Task: estimate the DFT (r2SCAN) result for AuSn3As2 (Immm, #71).
Answer: ratio of absorption cross-section to particle volume for a small sphere suspended in water at wavelengths of 400 to 700 nm 7.7 μm²/μm³ and ratio of absorption cross-section to particle volume for a small sphere suspended in water at wavelengths of 700 to 1350 nm 1.9 μm²/μm³

Task: estimate the DFT (r2SCAN) result for Ta4C2N (R-3m, #166).
Answer: absorptive part of the interband relative permittivity at 3 eV 15 and absorptive part of the interband relative permittivity at 5 eV 9.0

Task: estimate the r2SCAN+rVV10 result for Na2MnCrTe4 (P2/m, #10).
Answer: V/N 26.3 Å³ per atom

Q: What does DFT (r2SCAN) give for Nb3Be3Ga2 (Cmcm, #63)?
A: The interstitial electron count per f.u. is 0.64.